{"compound": "CaAuScS3", "space_group": "No. 63", "method": "hybrid DFT (HSE06)", "calculated minimum direct band gap [eV]": 2.85, "calculated band gap with SOC [eV]": 2.44, "calculated minimum vertical band gap in the presence of SOC [eV]": 2.82}
{"compound": "K4P2S6·4H2O", "space_group": "No. 14", "method": "DFT (r2SCAN)", "occupation n_2p per O atom": 5.0, "centre of gravity of the occupied O 2p states with respect to the top of the valence band [eV]": -4.87, "occupation n_3p per S atom": 4.7, "centre of gravity of the occupied S 3p states with respect to the top of the valence band [eV]": -1.59}